{"formula": "reactant adduct of the vapor-phase abstraction step Al(C2H5)3 + Br → Al(C2H4)(C2H5)2 + HBr", "case": "doublet spin state", "xc": "r2SCAN-D4//ωB97X-D3(BJ)", "remark": "not checked against measurements", "H_rel (298 K, separated reactants as zero) [kJ/mol]": -202.5}
{"formula": "pre-reaction complex of the gas-phase protolysis Hf(NH2)2F2 + NH3 → Hf(NH2)3F + HF", "case": "calculated as a singlet", "xc": "ωB97M-V//ωB97X-D3(BJ)", "remark": "not checked against measurements", "H_rel (298 K, separated reactants as zero) [kJ/mol]": -79.4}
{"formula": "the reactant complex of the gas-phase oxidative addition Cu(hfac) + NH3 → CuH(hfac)(NH2)", "case": "singlet; hfac: hexafluoroacetylacetonate", "xc": "r2SCAN-D4//ωB97X-D3(BJ)", "remark": "not checked against measurements", "H_rel (298 K, separated reactants as zero) [kJ/mol]": -144.8}
{"formula": "the product complex of the gas-phase ligand exchange RuHCl3 + SiH4 → RuH2Cl2 + SiH3Cl", "case": "singlet", "xc": "PW6B95-D3(BJ)//ωB97X-D3(BJ)", "remark": "not checked against measurements; a ground state's spin is unsure", "H_rel (298 K, separated reactants as zero) [kJ/mol]": -129.1}
{"formula": "the product complex of the gas-phase ligand exchange InF3 + SnCl4 → InClF2 + SnCl3F", "case": "singlet", "xc": "PBE0-D3(BJ)//ωB97X-D3(BJ)", "remark": "not checked against measurements", "H_rel (298 K, separated reactants as zero) [kJ/mol]": -135.2}
{"formula": "the reactant complex of the gas-phase abstraction HfCl4 + GeH3 → HfCl3 + GeH3Cl", "case": "doublet", "xc": "ωB97M-V//ωB97X-D3(BJ)", "remark": "not checked against measurements; strong spin-orbit coupling is left out", "H_rel (298 K, separated reactants as zero) [kJ/mol]": -15.6}
{"formula": "the reactant complex of the gas-phase ligand exchange Hf(N(CH3)2)4 + Zn(C2H5)2 → Hf(N(CH3)2)3(C2H5) + Zn(N(CH3)2)(C2H5)", "case": "singlet", "xc": "r2SCAN-D4//ωB97X-D3(BJ)", "remark": "not checked against measurements", "H_rel (298 K, separated reactants as zero) [kJ/mol]": -41.1}
{"formula": "the product complex of the gas-phase ligand exchange MoH(O)2F + SiH4 → MoH2(O)2 + SiH3F", "case": "singlet", "xc": "PBE0-D3(BJ)//ωB97X-D3(BJ)", "remark": "not checked against measurements", "H_rel (298 K, separated reactants as zero) [kJ/mol]": 4.5}
{"formula": "reactant complex for oxidative addition of HBr to Rh(acac)(CO) in the gas phase, giving RhH(acac)Br(CO)", "case": "singlet; acac: acetylacetonate", "xc": "ωB97M-V//ωB97X-D3(BJ)", "remark": "not checked against measurements", "H_rel (298 K, separated reactants as zero) [kJ/mol]": -80.9}
{"formula": "the reactant complex of the gas-phase oxidative addition Rh(hfac)(CO) + CH3OH → RhH(CH3O)(hfac)(CO)", "case": "singlet; hfac: hexafluoroacetylacetonate", "xc": "PW6B95-D3(BJ)//ωB97X-D3(BJ)", "remark": "not checked against measurements", "H_rel (298 K, separated reactants as zero) [kJ/mol]": -117.0}
{"formula": "AlH(CH3)2·CH3C(O)OH reactant complex preceding gas-phase protolysis to AlH(CH3C(O)O)(CH3) + CH4", "case": "calculated as a singlet", "xc": "ωB97M-V//ωB97X-D3(BJ)", "remark": "not checked against measurements", "H_rel (298 K, separated reactants as zero) [kJ/mol]": -92.0}
{"formula": "reactant adduct in the vapor-phase ligand-exchange step Ga(CH3)2F + Al(CH3)3 → Ga(CH3)3 + Al(CH3)2F", "case": "calculated as a singlet", "xc": "PBE0-D3(BJ)//ωB97X-D3(BJ)", "remark": "not checked against measurements", "H_rel (298 K, separated reactants as zero) [kJ/mol]": -57.3}